Calculated properties

crystal	system	method	remark	result
5-layer stack of BN in Ab Bc Ab Bc Ab stacking	stacking sequence read from the bottom up, capital letters denote anions	r2SCAN+rVV10	-	a (fixed at the monolayer value) 2.498 Å; potential step ΔV (upper minus lower vacuum) 0.0 mV; out-of-plane 2D polarization (positive upward) 0.000 pC/m
stack of α-In2Se3-type Ga2Se3 (fourfold side down), α-In2Se3-type Ga2Se3 (fourfold side up) and α-In2Se3-type Ga2Se3 (fourfold side down) (bottom to top) in AbBcA BaCcB CaAbC stacking	stacking sequence read from the bottom up, capital letters denote anions	LDA	not checked against measurements	a (fixed at the monolayer value) 3.736 Å; potential step ΔV (upper minus lower vacuum) -1172.7 mV; out-of-plane 2D polarization (positive upward) -10.383 pC/m
bilayer of α-In2Se3 (fourfold side down) sliding from AbBcA BcCaB to AbBcA CaAbC stacking	stacking sequence read from the bottom up, capital letters denote anions	LDA	not checked against measurements; a layer's own planes slip at some shifts, so it may keep its form only by symmetry	a (fixed at the monolayer value) 3.982 Å
5-layer stack of WSe2 in AbA CaC BcB CbC BcB stacking	stacking sequence read from the bottom up, capital letters denote anions	LDA	not checked against measurements	a (fixed at the monolayer value) 3.252 Å; potential step ΔV (upper minus lower vacuum) 131.6 mV; out-of-plane 2D polarization (positive upward) 1.165 pC/m
WS2–MoS2–WS2 trilayer slab with atomic planes in the sequence AbA BcB AbA	anion positions in capital letters, lowest plane first, strained to remove the lattice mismatch	r2SCAN+rVV10	not checked against measurements	lattice const. 3.173 Å; biaxial lattice strain on WS2 -0.02 %; biaxial lattice strain on MoS2 0.05 %; interlayer binding energy per van der Waals gap 22.08 meV/Å^2; potential step ΔV (upper minus lower vacuum) 0.0 mV; out-of-plane 2D polarization (positive upward) 0.000 pC/m
a parallel bilayer of InSe sliding from AbbA BccB to AbbA CaaC stacking	under a vertical pressure of 4 GPa, sites lettered from the bottom, anions in capitals	r2SCAN+rVV10	not checked against measurements	a (fixed at the monolayer value) 4.005 Å; change in the electrostatic potential rise from the vacuum below to the vacuum above 11.7 mV; out-of-plane 2D switchable polarisation (magnitude of ΔPz/2) 0.052 pC/m; energy barrier to lateral sliding of the layers 63.75 meV per unit cell; sliding energy barrier per unit area 4.589 meV/Å^2; peak interlayer shear stress τ_max 991 MPa
an antiparallel bilayer of PtSe2 sliding from AbC AcB to AbC BaC stacking	at +2% biaxial strain, sites lettered from the bottom, anions in capitals	r2SCAN+rVV10	not checked against measurements	a (fixed at the monolayer value for the given strain) 3.761 Å; change in the electrostatic potential rise from the vacuum below to the vacuum above -167.4 mV; out-of-plane 2D switchable polarisation (magnitude of ΔPz/2) 0.741 pC/m; interlayer E_bind 20.74 meV/Å^2; energy barrier to lateral sliding of the layers 28.46 meV per unit cell; sliding energy barrier per unit area 2.324 meV/Å^2
bilayer of WSSe (S-W-Se from the bottom) on MoSSe (S-Mo-Se from the bottom) sliding from AbA BaB to AbA CbC stacking	anion positions in capital letters, lowest plane first, strained to remove the lattice mismatch	rev-vdW-DF2	not checked against measurements	lattice const. 3.231 Å; change in the electrostatic potential rise from the vacuum below to the vacuum above -18.7 mV; out-of-plane 2D switchable polarisation (magnitude of ΔPz/2) 0.083 pC/m
van der Waals stack of 4 MoSe2 layers ordered AbA, BcB, CaC, AbA from the bottom up	stacking sequence read from the bottom up, capital letters denote anions	optB86b-vdW	not checked against measurements	a (fixed at the monolayer value) 3.291 Å; interlayer binding energy per van der Waals gap 24.98 meV/Å^2; potential step ΔV (upper minus lower vacuum) -157.3 mV; out-of-plane 2D polarization (positive upward) -1.393 pC/m
a 3-layer stack of MoS2 in AbA BcB CaC stacking	sites lettered from the bottom, anions in capitals	optB86b-vdW	not checked against measurements	a (fixed at the monolayer value) 3.161 Å; interlayer binding energy per van der Waals gap 25.18 meV/Å^2; potential step ΔV (upper minus lower vacuum) -118.2 mV; out-of-plane 2D polarization (positive upward) -1.047 pC/m
4-layer stack of GaS in AbbA BccB CaaC AbbA stacking	stacking sequence read from the bottom up, capital letters denote anions	rev-vdW-DF2	not checked against measurements	a (fixed at the monolayer value) 3.600 Å; interlayer binding energy per van der Waals gap 15.89 meV/Å^2; potential step ΔV (upper minus lower vacuum) -48.6 mV; out-of-plane 2D polarization (positive upward) -0.430 pC/m
3-layer stack of GaSe in AbbA CaaC AccA stacking	stacking sequence read from the bottom up, capital letters denote anions	r2SCAN+rVV10	-	a (fixed at the monolayer value) 3.751 Å